orthorhombic La₂SrH₈ (space group Immm, #71) by r2SCAN → La NQCC (absolute value) 27.5 MHz, max. NQR freq. (La) 5.86 MHz
orthorhombic Nb₂Cs₅S₄Cl₉ (space group Immm, #71) by r²SCAN+rVV10 → S NQCC (absolute value) 31.7 MHz, max. NQR freq. (S) 16.0 MHz
orthorhombic V₂CaO₅ (space group Cmcm, #63) by r²SCAN+U → V NQCC (absolute value) 9.98 MHz, max. NQR freq. (V) 2.09 MHz
orthorhombic Sn₃NiSr (space group Pmn2₁, #31) by r2SCAN → Ni NQCC (absolute value) 14.4 MHz, max. NQR freq. (Ni) 7.37 MHz
monoclinic MgCu₂SiSe₃S (space group Cm, #8) by r2SCAN → S NQCC (absolute value) 17.4 MHz, max. NQR freq. (S) 8.74 MHz
tetragonal Sn₃Pt₄MgSr₂ (space group P4̄m2, #115) by r2SCAN → Mg NQCC (absolute value) 4.62 MHz, max. NQR freq. (Mg) 1.39 MHz
Mg2In3CrS8 (space group R-3m) by r2SCAN → In NQCC (absolute value) 45.2 MHz, max. NQR freq. (In) 7.24 MHz, Vzz(Cr) -0.36 ×10²¹ V/m², Cr-site field-gradient asymmetry parameter 0.00, Cr NQCC (absolute value) 1.31 MHz, max. NQR freq. (Cr) 0.655 MHz
orthorhombic ordered Ba₀.₅Sr₀.₅Ag₅ (space group Pmmm, #47) by r2SCAN → Sr NQCC (absolute value) 35.4 MHz, max. NQR freq. (Sr) 5.90 MHz